Simulation summary

one F atom replacing one O atom in a-InGaZnO4 cooled at a rate of 3 K ps⁻¹, Q = +1, fluoride ion, CN = 3, r(In–F) = 2.19/2.20/2.40 Å; DFT-r2SCAN (remark: a learned potential made the glass); highest harmonic frequency from a partial Hessian of the defect atoms only 418 cm⁻¹; net atomic charge of that F from Bader analysis -0.80 e